Calculated properties

We ran RPBE on r²SCAN+rVV10 geometries on an orthorhombic (Pca2_1) Hf₀.₅Zr₀.₅O₂(001) ferroelectric capacitor with Ti-terminated TiN(111) electrodes at zero bias (8 cation planes thick, ordered alloy, rock-salt TiN strained to fit the film, abrupt single-domain model, polarization counted from cubic fluorite, polarized from bottom to top, with one O vacancy between cation planes 5 and 6 from the bottom, on a site that is threefold in the bulk, one per 79 Å², neutral cell) (remark: not checked against measurements; the film became distorted at an interface) and found that its formation energy of a vacancy with respect to O₂ at 0 K, without correction is 5.70 eV. We ran DD-PBE0 on HSE06 geometries on a complex of B-site Al and B-site Al in h-boron nitride (at the measured lattice, charge +1, spin 1/2, about C2 symmetry, nucleus: N with 1 B at 1.41 Å and 2 Al at 1.80 Å, with the most spin) and found that its ¹⁴N Fermi contact hyperfine constant is 21.6 MHz, its ¹⁴N anisotropic hyperfine constant b (A∥ = a + 2b) is 35.5 MHz, its ¹⁴N quadrupole coupling constant e²qQ/h is 4.43 MHz and its spin density integrated over the atom's Voronoi cell is 0.702 electrons. We ran rev-vdW-DF2 on SiH₃SiH₂ on Me-amd-precovered Co/Si-terminated CoSi(100) (3.2 Me-amd/nm²) (1.56 nm² cell, Me-amd: N,N'-dimethylacetamidinate) (remark: this method missed its lab check on clean surfaces; the layer has a lower arrangement that the search missed) and found that its ΔEf [SiH₄(g)/H₂(g) reference] is -0.53 eV. We ran r2SCAN on a vacancy of Al next to interstitial H in wurtzite AlN [P63mc] (charge -1, C1 but nearly Cs symmetry, local vibrational mode: the 2nd highest of 3, a bend or wag of H across its bond to N) and found that its fraction of the mode's kinetic energy localized on the defect's H atom is 0.88, its modal KE fraction (N neighbour, 1.03 Å from defect H) is 0.08 and its tilt of the defect H atom's oscillation direction away from the c-axis is 55 deg. We ran HSE06 on a complex of a substitutional Be atom and a substitutional Ge atom in diamond (carbon) (lowest-energy configuration for each charge state) and found that its lowest eigenvalue of the elastic dipole tensor in charge state 0 (positive for lattice expansion) is 7.7 eV, its intermediate eigenvalue of the elastic dipole tensor in charge state 0 (positive for lattice expansion) is 44.3 eV and its largest eigenvalue of the defect force-dipole tensor at charge 0 (positive when the defect expands the lattice) is 44.3 eV. We ran rev-vdW-DF2 on the reaction N2H4* → NH2NH* + H* on Mo(110) precovered with 1.1 C6H6 per nm² (1.75 nm² cell) and found that its N–H distance in the transition state, breaking bond is 1.30 Å, its modulus of the imaginary harmonic frequency of the transition structure on a rigid slab is 1201 cm⁻¹, its q_Bader(ads) at the TS is -0.33 e and its zero-point vibrational energy correction to the forward reaction barrier is -0.17 eV. We ran r²SCAN on r²SCAN+rVV10 geometries on a C atom (in C14H17Ru; bonded to H, 2 C and Ru; one of 4 alike) of reacted Ru(EtCp)2 (split into C14H17Ru (on Ta) and H (on Ta)) on bare Ta(110) (coverage 0.81 per nm²) (remark: other products may be lower) and found that its ground-state Bader charge of C is -0.10 e and its highest minus lowest initial-state C 1s core-level shift (CLS) among like atoms is 0.28 eV. When Pd_6 on single-layer MoSe₂ (without surface reaction) is calculated with r²SCAN+rVV10 (remark: this method missed its lab check), the relative energy of the upright or heaped isomer with respect to the flat-lying isomer is -0.04 eV. We ran r²SCAN ΔSCF on r²SCAN+rVV10 geometries on a Cl atom (in Cl3Mo; bonded to Mo; accepting an H bond from O; one of 3 alike) of the adsorbed product of the step O-H* + O-MoCl4* → (O)2MoCl3* + HCl (earlier: MoCl5 binds at O-H and loses Cl as HCl) on non-crystalline SiO₂ carrying 4.1 OH per nm² of surface (areal coverage of 0.69 per square nanometer) (remark: not checked against measurements; one small patch, and a learned potential made the glass; the surface is metastable, as it has a lower form; the product may have lower forms) and found that its Cl 2p3/2 BE shift (reference: Cl attached to H in HCl vapor) is -2.50 eV, its Cl 2p3/2 binding-energy shift excluding final-state relaxation, relative to Cl bound to H in gaseous HCl is 0.03 eV and its electronic relaxation part of the chlorine 2p3/2 XPS shift, referenced to Cl attached to H in HCl vapour is -2.53 eV. We ran PBE0-D3(BJ) on r²SCAN+rVV10 geometries on the reaction Ti-O + CH3OH → Ti-OCH3 + H-O of one molecule with one Ti-O bond in amorphous TiO2 (at one 1.84 Å bond picked for a low transition state, with the attacked Ti bonded to 6 O, and the leaving O to 2 Ti at an angle of 101° to the bond) (remark: the same calculation in r2SCAN+rVV10 missed its lab check on reaction energies; a learned potential made the glass; other bonds change too; the search is unsure in glasses with a metal; includes a lasting rearrangement of the glass) and found that its reaction energy ΔE referenced to the isolated molecule and the bare glass, negative if favorable is -0.10 eV. When the W(110)/w-Al₀.₆₇Sc₀.₃₃N(0001)/W(110) capacitor in short circuit (8 cation planes thick, ordered alloy with zigzag chains of the rarer cation, bcc W strained to fit the film, abrupt single-domain model, with 2/3 N added for each outermost cation at its top interface, polarized away from the top interface) is calculated with PBEsol on r²SCAN+rVV10 geometries (remark: not checked against measurements; an electrode reconstructed; includes any change in the interface's reconstruction), the energy change on adding nitrogen to the stoichiometric interface from N₂ at 0 K, no correction applied is -0.64 eV per N added. We ran LDA on wurtzite GaN alloyed with Be and Zr at 25% and 25% of the cation sites, respectively (fully relaxed, single Ga₂₄Be₁₂Zr₁₂N₄₈ SQS, single domain) (remark: not checked against measurements) and found that its elastic modulus C11 is 267 GPa, its elastic modulus C12 is 140 GPa, its elastic modulus C13 is 123 GPa, its elastic modulus C33 is 263 GPa and its elastic modulus C44 is 83 GPa. We ran optB88-vdW on rev-vdW-DF2 geometries on an ordered monolayer of the carboxylic acid C12H24O3 (R-COOH → RCOO* + H*, R = 11-hydroxyundecyl, H* on a surface anion) on adsorbate-free Cu₂O(111) (grafting density 4.84 molecules/nm², 3 per simulation cell) (remark: this kind of calculation missed its lab check; such changes were mostly too negative; a non-stoichiometric surface may be more stable; not every molecule is bonded to the surface; protons moved, so the layer isn't quite the equation's product; includes a rearrangement of the surface) and found that its ΔΦ (vacuum level shift, no band bending) is -1.91 eV. When a complex of an O vacancy defect and a H interstitial defect in α-stannous oxide (charge +1, Cs but nearly D2d symmetry, local vibrational mode: the highest of 3) is calculated with RPBE at r²SCAN's lattice (remark: the H fills the vacancy), the vibrational wavenumber in the harmonic approximation using a cell with 72 sites and a single k point is 843 cm⁻¹. When the Pt(111)/w-AlN(0001)/Pt(111) capacitor in short circuit (8 cation planes thick, fcc Pt strained to fit the film, abrupt single-domain model, with 1/3 H added for each outermost cation at its top interface) is calculated with LDA on r²SCAN+rVV10 geometries (remark: not checked against measurements; an electrode reconstructed; such voltages were far off in lab checks, mostly with the wrong sign), the built-in bias Vbi (TE minus BE electron barrier, D = 0) is -0.10 V. We ran HSE06 on r²SCAN geometries on an O atom (bonded to 3 Ga; 3.58 Å from the defect) at an O vacancy (charge +2; the missing O was bonded to 3 Ga; nearest metals Ga at 1.7 Å, Ga at 2.1 Å, Ga at 2.8 Å, Ga at 3.1 Å and Ga at 3.6 Å) in a-Ga₂O₃ (remark: such values missed their lab check; a learned potential made the glass; includes a lasting rearrangement of the glass) and found that its ¹⁷O quadrupolar coupling constant C_Q is 6.06 MHz. We ran ωB97M-V//ωB97X-D3(BJ) on the gas-phase dissociation SbCl2(NEtMe)⁻ → SbCl(NEtMe)⁻ + Cl (remark: not checked against measurements) and found that its fragmentation energy at 0 K is 3.41 eV. We ran r2SCAN on one impact of a neutral 50 eV Ar atom on adsorbate-free MgO(100) (incident along the normal, aimed at a point 0.1 Å from the middle of the widest gap between the top atoms, on a line that passes 1.40 Å from O at the top and 1.45 Å from Mg at the top, slab at 0 K, at the moment of the greatest force on the projectile) (remark: not checked against measurements; one trajectory, not a mean) and found that its potential energy referenced to the undisturbed surface and a distant projectile is 18.96 eV. We ran r2SCAN on Fe on B's site in ZrB2 [P6/mmm] and found that its partial charge on iron from Bader analysis is -0.65 e, its μ(Fe) is 1.64 Bohr magnetons, its V_rel is 10.4 Å^3 and its shortest iron-boron distance is 1.94 Å. We ran optB86b-vdW on r²SCAN geometries on dissolved Ge in ScAl [Pm-3m] (rich limits set by the pure elements or spontaneous vacancies, ignoring other compounds) (remark: the same calculation in r2SCAN missed its lab check; this route is in doubt) and found that its activation energy for Sc-vacancy-mediated diffusion at equilibrium under Sc-rich conditions, referenced to the most stable site is 4.34 eV, its equilibrium activation energy Q for diffusion via Al vacancies in the Sc-rich limit, measured from its lowest-energy site is 2.74 eV, its equilibrium activation energy Q for diffusion via Sc vacancies in the Al-rich limit, measured from its lowest-energy site is 1.48 eV and its activation energy for Al-vacancy-mediated diffusion at equilibrium under Al-rich conditions, referenced to the most stable site is 3.69 eV. When the etch step (*Si)2CH2 + H(g) → (*Si)CH3 + *Si• (H• breaking the C-Si back bond, from the C side; once the site has reacted with 1 H2) on 4H-SiC(000-1), with one H on each top C atom (0.98 nm² cell) is calculated with transition-state theory on rev-vdW-DF2//r²SCAN+rVV10 (remark: r2SCAN+rVV10 missed its lab check on barriers; a lower path may exist; for an etchant aimed at that atom, though a free one may go elsewhere; on the hexagonally stacked one of this polytype's two terraces; semilocal DFT tends to lower or remove radicals' barriers), the base-10 logarithm of the reaction rate in s⁻¹ per unoccupied site, starting from the gaseous reactant at 1 Torr and 25 °C is 2.6, the base-10 logarithm of the reaction rate in s⁻¹ per unoccupied site, starting from the gaseous reactant at 1 Torr and 250 °C is 3.7 and the base-10 logarithm of the reaction rate in s⁻¹ per unoccupied site, starting from the gaseous reactant at 1 Torr and 600 °C is 4.3. We ran RPBE//r²SCAN+rVV10 on the ligand transfer F* + SiCl3(CH3) → Cl* + SiFCl2(CH3), which hands Cl to a top Zn atom (originally bonded to 5 F) on (110) facet of ZnF₂ (surface area of 1.65 nm² per cell) (remark: not checked against measurements) and found that its reactant adsorption energy before reaction (negative means binding) is 0.22 eV, its ΔEr from isolated reactants to desorbed products is -0.53 eV, its reaction energy from the separated reactants to the adsorbed products, before desorption is 0.19 eV and its E_des of the gaseous product is -0.72 eV. When a surface Co atom (bonded to 9 Co, and to Al of the adsorbate; level with the adsorbate-free surface's top heavy atom; one of 3 alike) beside reacted AlHMe2 (split into CH3Al (on Co), H (on Co) and CH3 (on Co)) on clean (0001) surface of cobalt (areal coverage of 1.19 per square nanometer) is calculated with RPBE ΔSCF on r²SCAN+rVV10 geometries (remark: its lab check passed, but had no case like this; its calibration, in a metal, may not carry over; other products may be lower; about the mean of a spin-split line), the BE(Co 2p3/2) relative to the Fermi edge with single-line experimental calibration is 778.19 eV. When inward diffusion of H at the Al-terminated Al3Ti(110) surface (the most weakly bound atom of an adsorbed layer of 10.0 H atoms/nm² (7 per cell), with the others left on the surface, from its most stable site up to 2.15 Å deep to that 2.15 to 5 Å deep, no tunneling) is calculated with r²SCAN+rVV10 + harmonic transition-state theory on rescaled rev-vdW-DF2 geometries and vibrations (remark: not checked against measurements), the log10 of the rate coefficient in 1/s at 200 °C is 1.9, the log10 of the rate coefficient in 1/s at 300 °C is 3.8 and the log10 of the rate coefficient in 1/s at 400 °C is 5.2. We ran r²SCAN+rVV10 on Sc/Mo co-doped tetragonal Hf₀.₅Zr₀.₅O₂ (P42/nmc) with 12.5% Sc and 6.25% Mo on the cation sites (zero external stress, random alloy modelled by one Hf₁₃Zr₁₃Sc₄Mo₂O₆₄ SQS) and found that its effective coordination number of Sc is 6.7, its average length of bonds to Sc is 2.173 Å, its effective coordination number of Hf is 6.6, its average length of bonds to Hf is 2.134 Å, its effective coordination number of Zr is 6.8 and its average length of bonds to Zr is 2.155 Å. We ran r²SCAN molecular dynamics on the recoil ejection of O from the surface of chlorinated monoclinic HfO₂(-111) with 2.3 terminal Cl per nm² and 6.9 bridging Cl per nm² (O held by 3 O-Hf bonds to the surface, 2.20 Å below the outermost atom, knocked at 25° to the outward normal with a random open azimuth, 11.75 eV recoil, single trajectory, 1.31 nm² slab cell, 0 K) and found that its backward pull on the O atom 70.94 fs into the trajectory is 0.05 eV/Å, its backward pull on the O atom 87.39 fs into the trajectory is 0.02 eV/Å and its backward pull on the O atom 104.11 fs into the trajectory is 0.04 eV/Å. When a complex of O-site N and O-site N in cubic yttria [Ia-3] (charge -1, spin 1/2, about C2 symmetry, nucleus: O with 4 Y at 2.25 to 2.37 Å, 2.97 Å from the atom with the most spin, mean of 2 alike) is calculated with DD-PBE0 on HSE06 geometries (remark: this charge is never the stable one), the ¹⁷O Fermi contact term is -1.22 MHz, the anisotropic part b of the ¹⁷O hyperfine interaction (A∥ = a_iso + 2b) is -1.28 MHz, the ¹⁷O quadrupolar coupling constant CQ is -0.68 MHz and the spin density integrated over the atom's Voronoi cell is 0.007 electrons. We ran r²SCAN+rVV10 on InMe3 on the adsorbate-free Au(111) surface (intact molecule, surface coverage 0.86 nm^-2) (remark: the real surface's reconstruction is left out; at best metastable, as a reacted form is lower in r2SCAN+rVV10) and found that its slab deformation energy is 0.01 eV, its deformation energy of the adsorbate is 0.32 eV, its interaction term of the adsorption energy, with adsorbate and surface in their deformed geometries is -1.44 eV and its non-local dispersion part of the adsorption energy is -0.58 eV. We ran a mean-field microkinetic model on optB88-vdW//rev-vdW-DF2 (worse than guessing on published processes) on thermal ALD of Rh on Rh(211) from [RhCl(CO)2]2, then CH3OH (doses: 10 Pa for 2 s then 100 Pa for 10 s, with 5 s purges) (remark: this model missed its lab check; every site acts as a step edge in the model; the model has no sink for the precursor's carbon, so any that stays limits growth; unlimited, CVD-like growth from an endless supply of gas) and found that its net Rh GPC at 400 °C is 2100 atoms/nm². We ran HSE06 on Cu on B's site in cubic BAs [F-43m] (in its lowest form at each charge) (remark: not checked against measurements) and found that its shift of the defect formation energy on -1.5% hydrostatic volume change, q = -2, Fermi level pinned at the valence band maximum is 159 meV, its shift of the defect formation energy on +1.5% hydrostatic volume change, q = -2, Fermi level pinned at the valence band maximum is -157 meV, its E_f(ε) − E_f(0) for charge state q = -2 with EF at the VBM, biaxial strain ε = -2% in the (001) plane, most favorable orientation is 94 meV, its E_f(ε) − E_f(0) for charge state q = -2 with EF at the VBM, biaxial strain ε = +2% in the (001) plane, most favorable orientation is -715 meV, its formation enthalpy change of the defect in charge state -2 with uniaxial loading along [110] to -1% strain, preferred orientation, Fermi energy at the valence-band edge is -64 meV and its formation enthalpy change of the defect in charge state -2 with uniaxial loading along [110] to +1% strain, preferred orientation, Fermi energy at the valence-band edge is -176 meV. We ran r2SCAN on an In atom (bonded to 5 O; 3.24 Å from the defect) at interstitial H (charge +1; as a hydroxyl; nearest metals In at 2.4 Å, In at 2.6 Å, In at 2.7 Å, In at 2.9 Å and In at 3.0 Å) in amorphous In2O3 (remark: not checked against measurements; a learned potential made the glass; without the cell's charged background, about 0.2 eV higher per unit of positive charge; with the core hole its sign may differ) and found that its initial-state contribution to the In 1s binding energy shift from the average over In atoms in the defect-free film is 0.27 eV and its initial-state indium 1s core-electron binding energy minus that of the same atom without the defect is 0.03 eV. We ran r2SCAN on In-site Ti in cubic ordered In₀.₂₅Al₀.₇₅P [P-43m] (alloy with ordered site occupancies) (remark: the spin is unsure) and found that its no. of unpaired electrons for defect charge +1 is 0.0, its no. of unpaired electrons for defect charge 0 is 1, its no. of unpaired electrons for defect charge -1 is 2, its Ti local moment for q = 0 (PAW sphere) is 0.85 Bohr magnetons and its Ti local moment for q = -1 (PAW sphere) is 1.46 Bohr magnetons.